At the ωB97X-D3(BJ) level, gaseous RuFCl (name: chlorofluororuthenium) shows an energy of zero-point vibrations of 0.075 eV.

According to ωB97X-D3(BJ), gaseous CoCp2⁻ (triplet, anion of: bis(cyclopentadienyl)cobalt) has an energy of zero-point vibrations of 4.468 eV.

At the ωB97X-D3(BJ) level, gaseous IrF2Cl (name: chlorodifluoroiridium) shows an energy of zero-point vibrations of 0.147 eV.

At the ωB97X-D3(BJ) level, gaseous SbMe⁻ (doublet, anion of: methylantimony) shows an energy of zero-point vibrations of 0.929 eV, a lowest normal-mode frequency (harmonic) of 460 cm-1 and a harmonic wavenumber of the highest-frequency mode of 3111 cm-1.

At the ωB97X-D3(BJ) level, gaseous GaMe2(iBu)⁻ (doublet, anion of: isobutyldimethylgallium) (remark: the ion is at best metastable) shows an energy of zero-point vibrations of 5.203 eV.

According to ωB97X-D3(BJ), gaseous BF3(NCMe) (name: (acetonitrile)trifluoroboron) has an energy of zero-point vibrations of 1.626 eV.

According to ωB97X-D3(BJ), gaseous CoOF⁺ (quartet, cation of: fluorooxocobalt) (remark: a ground state's spin is unsure) has an energy of zero-point vibrations of 0.103 eV.

At the ωB97X-D3(BJ) level, gaseous Sn(nBu)Cl2⁻ (singlet, anion of: butyldichlorotin) shows an energy of zero-point vibrations of 3.361 eV.